Calculated properties

trigonal Ti₁₀Ge₇ (space group P3̄1m); HSE06; density of states within about 0.4 eV of the Fermi energy 0.494 states/eV per atom
TiTaPt2Al4 (space group Pmm2), neutral Ti vacancy, 32-atom cell; r²SCAN+D3(BJ)-ATM; density of states within about 0.4 eV of the Fermi energy 0.561 states/eV per atom